First-principles data

With Boltzmann equation in PET-MAD, on a structure that the potential relaxed and DFT didn't, we obtain for NaO2Rh in R-3m (temperature: 300) a mean lattice thermal conductivity at 300 K by the Boltzmann equation in a learned potential of 37.43 W/(m K), a lattice thermal conductivity in its best direction at 300 K by the Boltzmann equation in a learned potential of 51.01 W/(m K), a lattice thermal conductivity in its worst direction at 300 K by the Boltzmann equation in a learned potential of 10.27 W/(m K), a ratio of the best direction's lattice thermal conductivity to the worst's at 300 K by the Boltzmann equation in a learned potential of 4.96, a mean lattice thermal conductivity with one isotope of each element at 300 K by the Boltzmann equation in a learned potential of 37.45 W/(m K) and a mean width of the phonons, as a share of their frequency, at 300 K by the Boltzmann equation in a learned potential of 1.2 %.
Calculations on Mo2RuSe4 in P-1 with r2SCAN yield a density of 6.64 g/cm³, an energy above competing phases of -33 meV/atom and a cohesive energy of 4.63 eV/atom.
Calculations on AsCsZn in C2/m with r2SCAN+rVV10 with independent particles and HSE06's gap, where absorption reaches 1 per μm yield a photon energy at which absorption reaches 1 per μm of 1.97 eV.
Calculations on Hf2MoTc3 in R-3m with r2SCAN yield a volume of 17.0 Å³ per atom.
Calculations on NiZnGe in F-43m with r2SCAN yield an energy of formation of -0.16 eV per atom.
Calculations on LaNaO2 in R-3m with r2SCAN yield a calculated band gap of 4.67 eV.
Calculations on Cl8MgO6Tb6 in P-3m1 with r2SCAN+rVV10 yield a density of 5.41 g/cm³.
Calculations on KCl3·2H2O in P-1 with r2SCAN yield a net moment of 0.00 μB per atom.
Calculations on NaLaTi2O6 in R32 with rev-vdW-DF2 yield a net moment of 0.00 μB per atom.
With r2SCAN, we obtain for Li5BaCu3 in P6/mmm an energy of formation of 0.08 eV per atom.
Calculations on AsAuGe in Cc with optB86b-vdW yield a volume of 21.7 Å³ per atom.
Calculations on GePbSe4Sr in Ama2 with r2SCAN+rVV10 yield an energy of formation of -1.02 eV per atom.
Calculations on Ba3O9Sc2W in P-3m1 (gap: G0W0) with the Bethe-Salpeter equation (on r2SCAN's bands) yield a binding energy of the lowest singlet exciton by the Bethe-Salpeter equation of 0.603 eV, a height of the first bright exciton above the lowest singlet of 455 meV, a separation of the lowest singlet from the first that isn't dark of 175 meV, a total oscillator strength of the first bright exciton of 0.21 per nm³, a best-polarised oscillator strength of the first bright exciton of 0.6 per nm³ and a height of the lowest singlet exciton above the lowest triplet of 291.5 meV.
Calculations on AcBiBr in Cmcm with the learned potential PET-MAD, at its own relaxed structure and not DFT's yield a volume in a learned potential, at its own relaxed structure of 36.78 Å³ per atom, a formation energy in a learned potential, at its own relaxed structures of -1.535 eV per atom and an energy above rivals in a learned potential, at its own relaxed structures of 30 meV per atom.
With r2SCAN+D4, we obtain for LiICl4 in P-1 a density of 3.02 g/cm³ and an energy above competing phases of 6 meV/atom.
Calculations on Br4Ga2Pb in Cmmm with r2SCAN+rVV10 yield a net moment of 0.00 μB per atom.